Formula  Space group  Case  Method  Mean outward displacement of first-shell atoms from the defect site [Å]  Maximum host-atom displacement [Å]
Sb4S3Se3  Pm  neutral S vacancy (site 2 of 6), 40-atom cell  r2SCAN+D3(BJ)  -0.204  0.648
tetragonal Mg₂HgSeTe₂  I4̄m2, No. 119  neutral vacancy on the Mg sublattice, +2.4% biaxial epitaxial strain on (001) (ordered-phase indexing), 30-atom simulation cell  PBEsol  -0.151  0.384
monoclinic HfSSe  Cm, No. 8  neutral vacancy on the Se sublattice (site 3 of 3), calculated in a cell of 27 atoms  r2SCAN+D3(BJ)  0.306  0.307
Cd2Zn2S3Se  Pmm2  neutral S vacancy (next to 2 Cd and 2 Zn), 32-atom cell  LDA  -0.220  0.636
trigonal rhodium silicide Rh₃Si₂  P3̄m1, No. 164  neutral vacancy on the Si sublattice, biaxial ε_∥ = -1% on (0001), 30 atoms/cell  PBEsol  -0.030  0.074
trigonal titanium niobium boride TiNbB₄  P3̄m1, No. 164  neutral Nb-on-Ti antisite, calculated in a cell of 54 atoms  r2SCAN  0.024  0.025
triclinic Sc₄Se₃Te₃  P1, No. 1  neutral vacancy on the Te sublattice (site 1 of 2), calculated in a cell of 30 atoms  PBEsol  0.033  1.212
NaBiF2Br2  P4mm  neutral Na vacancy, under +2% of biaxial strain in the (001) plane, 24-atom cell  PBE  0.115  0.117
Fe3AlH  Pm-3m  neutral H vacancy, 40-atom cell  PBEsol  -0.044  0.044
PtNiCuAl2  P3m1  neutral Cu vacancy, 30-atom cell  PBEsol  -0.049  0.135
Nb2W2S5Se3  P3m1  neutral S-on-W antisite (next to 3 S and 3 Se), 36-atom cell  PBE+D3(BJ)  0.132  0.189
trigonal Ti₃CN₂  P3̄m1, No. 164  neutral C-on-N antisite, calculated in a cell of 24 atoms  PBE  -0.010  0.016
hexagonal molybdenum tin sulfide Mo₃SnS₈  P6̄m2, No. 187  neutral vacancy on the S sublattice (site 1 of 4), calculated in a cell of 36 atoms  r2SCAN+D3(BJ)  0.026  0.135
trigonal titanium molybdenum nitride TiMo₇N₈  P3m1, No. 156  neutral Ti-on-Mo antisite (site 1 of 3), calculated in a cell of 32 atoms  r2SCAN  -0.016  0.126
HfTiCo2Sb2  R3m  neutral Co vacancy (next to 1 Hf, 4 Sb and 3 Ti), 24-atom cell  PBEsol  -0.033  0.083
Li2AuGe  F-43m  neutral Au-on-Li antisite (next to 4 Ge and 4 Li), 32-atom cell  r2SCAN  0.000  0.083
rhombohedral YInTeSe  R3m, No. 160  neutral Y-on-In antisite, calculated in a cell of 28 atoms  PBEsol  -0.174  0.212
monoclinic scandium gallium aluminum oxide ScGaAl₂O₆  Cm, No. 8  neutral vacancy on the Al sublattice (site 2 of 2), calculated in a cell of 30 atoms  PBEsol  0.118  0.291
Y2Zr2O7  Fd-3m  neutral Zr vacancy, 44-atom cell  r2SCAN  0.129  0.245
rhombohedral Mg₃Zn₃Se₅O  R3, No. 146  neutral vacancy on the Se sublattice (site 2 of 3), calculated in a cell of 24 atoms  PBEsol  -0.332  0.680
SiGe  Cm  neutral Si-on-Ge antisite (site 1 of 6), 36-atom cell  PBEsol  -0.039  0.057
MoW3S8  Imm2  neutral S vacancy (site 4 of 4), 24-atom cell  PBE+D3(BJ)  -0.037  0.047
monoclinic Ge₅SiN₈  Pm, No. 6  neutral vacancy on the N sublattice (site 1 of 8), calculated in a cell of 28 atoms  PBE  -0.114  0.267
SnSi3Ge4  Pm  neutral Ge vacancy (next to 2 Ge and 2 Sn), 32-atom cell  PBE  -0.387  0.555
monoclinic Ge₃Si₆C  Cm, No. 8  neutral vacancy on the Si sublattice (site 5 of 6), calculated in a cell of 30 atoms  PBEsol  -0.336  0.556
tetragonal Zr₂SiGeO₈  I4̄, No. 82  neutral vacancy on the O sublattice (next to 1 Si), calculated in a cell of 24 atoms  PBEsol  -0.191  0.193
tetragonal Hf₂SnSiO₈  I4̄m2, No. 119  neutral Sn-on-Hf antisite (8-fold site), calculated in a cell of 24 atoms  PBE  0.018  0.070
ThAu2Al2  P4/nmm  neutral Th vacancy, 30-atom cell  r2SCAN  -0.003  0.106
trigonal hafnium titanium ruthenium nitride HfTiRuN₃  P3m1, No. 156  neutral vacancy on the Ti sublattice, calculated in a cell of 24 atoms  PBEsol  0.065  0.179
hexagonal MoN (molybdenum mononitride)  P6₃/mmc, No. 194  neutral vacancy on the N sublattice, calculated in a cell of 32 atoms  PBEsol  -0.003  0.056
tetragonal Si₃C  P4̄m2, No. 115  neutral vacancy on the C sublattice, calculated in a cell of 32 atoms  r2SCAN  -0.092  0.252
orthorhombic Hf-Ru compound HfRu  Cmmm, No. 65  neutral vacancy on the Hf sublattice, biaxial ε_∥ = -2% on (110), 32 atoms/cell  PBEsol  -0.024  0.124